DFT results

## Al3As2Sb in Imm2, (100) surface, 8.3 Å film
DFT (PBEsol) results
mean NN distance: 2.479 angstrom
vertical distance between the film's topmost and bottommost nuclei: 7.025 angstrom
min. internuclear distance: 2.433 angstrom

## TaP in I41md, (110) surface, 4.7 Å film
r2SCAN meta-GGA results
mean NN distance: 2.483 angstrom
vertical distance between the film's topmost and bottommost nuclei: 3.844 angstrom
min. internuclear distance: 2.440 angstrom

## Ga3Sn, (010) film, about 8 Å thick (on the ordered crystal's own axes), with Ge for the outermost Sn
DFT (PBE) results
mean NN distance: 2.625 angstrom
distance between the outermost atomic planes: 5.135 angstrom
nearest-neighbour distance from a substitution site to the rest of the slab: 2.607 angstrom

## FeB-type HfSi, (100) facet, film thickness 3.4 Å
DFT (PBEsol) results
mean NN distance: 2.525 angstrom
vertical distance between the film's topmost and bottommost nuclei: 1.926 angstrom
min. internuclear distance: 2.459 angstrom

## SiO2, (110) film, about 12 Å thick, with Se for the outermost O
DFT (PBE) results
mean NN distance: 1.662 angstrom
distance between the outermost atomic planes: 13.74 angstrom
nearest-neighbour distance from a substitution site to the rest of the slab: 2.081 angstrom

## CsNbF$_6$ in R$\bar{3}$, #148, (11$\bar{2}$0) facet, film thickness 4.0 Å
DFT (PBEsol) results
mean NN distance: 2.027 angstrom
vertical distance between the film's topmost and bottommost nuclei: 2.654 angstrom
min. internuclear distance: 1.902 angstrom

## MgZrSb$_2$ in R$\bar{3}$m, #166, (11$\bar{2}$0) facet, film thickness 4.0 Å
DFT (PBEsol) results
mean NN distance: 2.810 angstrom
vertical distance between the film's topmost and bottommost nuclei: 2.775 angstrom
min. internuclear distance: 2.800 angstrom

## AuI in P4$_2$/ncm, #138, freestanding sheet, number of layers: 3
PBE+D3(BJ) results
mean NN distance: 2.665 angstrom
distance between the outermost atomic planes: 18.41 angstrom
mean spacing of neighbouring layers: 6.992 angstrom

## Cu$_3$In$_2$AlO$_6$ in C2/m, #12, (100) facet, film thickness 14.1 Å
DFT (PBEsol) results
mean NN distance: 1.870 angstrom
vertical distance between the film's topmost and bottommost nuclei: 13.48 angstrom
min. internuclear distance: 1.784 angstrom

## TiSi, (010)-oriented film, ca. 10 Å thick, outermost titanium exchanged for molybdenum
DFT-LDA results
mean NN distance: 2.601 angstrom
distance between the outermost atomic planes: 8.228 angstrom
nearest-neighbour distance from a substitution site to the rest of the slab: 2.601 angstrom

## GaAlB$_2$N$_4$ in P3m1, #156, (11$\bar{2}$0) facet, film thickness 7.2 Å
DFT (PBE) results
mean NN distance: 1.604 angstrom
vertical distance between the film's topmost and bottommost nuclei: 6.116 angstrom
min. internuclear distance: 1.433 angstrom

## CdSb-type ZnSb, (010) facet, film thickness 7.8 Å
DFT (PBE) results
mean NN distance: 2.659 angstrom
vertical distance between the film's topmost and bottommost nuclei: 5.884 angstrom
min. internuclear distance: 2.605 angstrom

## Ta2C, (10-10) film, about 8 Å thick, with Nb for the outermost Ta
DFT (PBE) results
mean NN distance: 2.152 angstrom
distance between the outermost atomic planes: 6.752 angstrom
nearest-neighbour distance from a substitution site to the rest of the slab: 2.105 angstrom

## HfTiO$_4$ in C2, #5, (100) facet, film thickness 9.7 Å
DFT (PBEsol) results
mean NN distance: 1.883 angstrom
vertical distance between the film's topmost and bottommost nuclei: 9.109 angstrom
min. internuclear distance: 1.791 angstrom

## rock-salt LaSe, (110) facet, film thickness 10.6 Å
r2SCAN meta-GGA results
mean NN distance: 2.986 angstrom
vertical distance between the film's topmost and bottommost nuclei: 8.754 angstrom
min. internuclear distance: 2.912 angstrom

## PbGe in F$\bar{4}$3m, #216, (110) facet, film thickness 4.6 Å
DFT (PBE) results
mean NN distance: 2.764 angstrom
vertical distance between the film's topmost and bottommost nuclei: 2.939 angstrom
min. internuclear distance: 2.764 angstrom